Q: What does r2SCAN+rVV10 give for the reaction H2O(g) → OH* + H* (dissociative adsorption) at two atoms of one trimer (bare As and bare As) on clean (111)B surface of GaAs with 2×2 reconstruction (1.66 nm² cell) (remark: other bonds change too)?
A: The ZPE correction to the reaction energy, separated reactants → product is -0.03 eV.